| Compound | Space group | Functional | Theoretical energy gap [eV] |
|---|---|---|---|
| Cd3 Hg2 Te6 Zn1 | P3m1, No. 156 | DFT (r2SCAN) | 0.36 |